Computed values

r2SCAN+rVV10 run on hydroxylated monoclinic ZrO2(001), with 7.5 bridging OH per nm², etch step *Zr + *OH + HF(g) + H2O(g) → *Zr-F + H2O(g) + H2O(g) (HF turning OH into H2O, with H2O as the proton's relay), 1.07 nm² cell finished: Zr-F distance at the transition state (a bond that the reaction forms) = 2.17 Å, O···H distance in the TS, shorter of the two bonds that form = 1.07 Å, O-H bond length at the saddle point, longer of two new bonds = 1.34 Å, fluorine–hydrogen separation in the transition state for the bond that breaks = 1.34 Å, oxygen–hydrogen separation in the transition state for the bond that breaks = 1.13 Å, O···Zr distance in the TS, shorter of the two bonds that break = 2.27 Å